Computed values

Within DFT (r2SCAN), F6 Ge1 Ra1 (space group R-3, No. 148) is found to have an electrons per atom (filled shells, Ge 4s) of 0.5, a band centre from the valence band top (filled shells, Ge 4s) of -6.31 eV, an electrons per atom (filled shells, Ge 4p) of 0.7, a band centre from the valence band top (filled shells, Ge 4p) of -3.55 eV, an electrons per atom (filled shells, F 2p) of 5.7 and a band centre from the valence band top (filled shells, F 2p) of -1.52 eV.
Within DFT (r2SCAN), B2 C1 Er1 Rh2 (space group I4/mmm, No. 139) is found to have a field gradient Vzz (Rh) of 12.7 ×10²¹ V/m², a field gradient's asymmetry (Rh) of 0.00, a field gradient Vzz (B) of -1.48 ×10²¹ V/m², a field gradient's asymmetry (B) of 0.00, a quadrupole coupling size (B) of 1.46 MHz and a highest NQR line (B) of 0.728 MHz.
Within r2SCAN+U, Ag2 Ni1 O4 Rh1 (space group P2/m, No. 10) is found to have a nearest neighbours (Rh–O) of 1.99 Å, a nearest neighbours (Ni–O) of 2.02 Å and a nearest neighbours (Ag–O) of 2.07 Å.
Cl4 H4 Lu1 N1 (space group C2/c, No. 15) was studied in r2SCAN+rVV10, where its mean electron mass equals 5.80 electron masses.
Na1 Pd1 S3 U1 (space group Cmcm, No. 63) was studied in DFT (r2SCAN), where its electron density of states mass equals 6.9 m_e, its effective density of conduction states at 300 K equals 4.5e+20 per cm³, its distance to the next conduction band of its spin equals 0.00 eV, its hole mass equals 3.0 m_e, its hole density of states mass equals 8.1 m_e and its effective density of valence states at 300 K equals 5.7e+20 per cm³.
Within DFT (r2SCAN), Ag4 P2 Sr1 (space group R-3m, No. 166) is found to have a plasma frequency of 1.17 eV, a rms Fermi velocity of 3.83 ×10⁵ m/s, a resistivity times mean free path of 146 ×10⁻¹⁶ Ω m², a lowest plasma frequency of 1.11 eV, a highest plasma frequency of 1.21 eV and a resistivity times mean free path along best axis of 131 ×10⁻¹⁶ Ω m².
Ge1 Ni2 Y1 (space group R-3m, No. 166) was studied in DFT (r2SCAN), where its resistivity times mean free path along worst axis equals 18.2 ×10⁻¹⁶ Ω m².
Within DFT (r2SCAN), B2 Ce1 Ru2 (space group Fddd, No. 70) is found to have an interband ε2 (0.5 eV) of 38, an interband ε2 (0.75 eV) of 31, an interband ε2 (1 eV) of 28, an interband ε2 (1.25 eV) of 25, an interband ε2 (1.5 eV) of 26 and an interband ε2 (2 eV) of 24.
Within r2SCAN+U, BaMnF4 (barium manganese fluoride) (space group Cmc21, No. 36) is found to have an electrons per atom (filled shells, Ba 5p) of 5.9, a band centre from the valence band top (filled shells, Ba 5p) of -11.13 eV, an electrons per atom (filled shells, Mn 3d) of 5.2, a band centre from the valence band top (filled shells, Mn 3d) of -1.65 eV, an electrons per atom (filled shells, F 2p) of 5.8 and a band centre from the valence band top (filled shells, F 2p) of -3.99 eV.
Cu1 Gd1 Sn1 (space group P63mc, No. 186) was studied in DFT (r2SCAN), where its mean Bader basin volume (Gd) equals 18.5 Å³, its mean Bader basin volume (Cu) equals 18.4 Å³ and its mean Bader basin volume (Sn) equals 28.9 Å³.
Ba2 Mo1 O6 Sm1 (space group P-1, No. 2) was studied in r2SCAN+U, where its quadrupole coupling size (Mo) equals 3.76 MHz and its highest NQR line (Mo) equals 1.12 MHz.
Within DFT (r2SCAN), In1 Zn2 Zr3 (space group P4/mmm, No. 123) is found to have a plasma frequency of 3.28 eV, a rms Fermi velocity of 3.31 ×10⁵ m/s, a resistivity times mean free path of 16.5 ×10⁻¹⁶ Ω m², a lowest plasma frequency of 2.68 eV, a highest plasma frequency of 3.55 eV and a resistivity times mean free path along best axis of 13.5 ×10⁻¹⁶ Ω m².
Within r2SCAN+rVV10, Cl5 Fr2 Sb1 (space group I4mm, No. 107) is found to have an energy above hull of 21 meV/atom, a density of 4.34 g/cm³ and a formation energy with spin-orbit coupling of -1.740 eV/atom.
Ca2LaAg3 (space group Cmmm) was studied in DFT (r2SCAN), where its states at the Fermi level per eV per atom of its element (Ca 3d) equals 0.54, its states at the Fermi level per eV per atom of its element (La 5d) equals 1.25, its states at the Fermi level per eV per atom of its element (La 4f) equals 0.14 and its states at the Fermi level per eV per atom of its element (Ag 4d) equals 0.045.
PdTe2 (palladium ditelluride) (space group Pnma, No. 62) was studied in r2SCAN+rVV10, where its permittivity at 633 nm (ε1) equals -14 and its permittivity at 633 nm (ε2) equals 25.
Within r2SCAN shifted to the HSE06 gap, Ag2 As2 Si1 (space group I-42d, No. 122) is found to have a computed onset above band gap of 0.60 eV, an onset of direct absorption at 10 per μm of 2.24 eV, a direct absorption at 589 nm of 7.2 per μm and an efficiency of an ideal solar cell 0.5 μm thick by direct absorption of 12.4 %.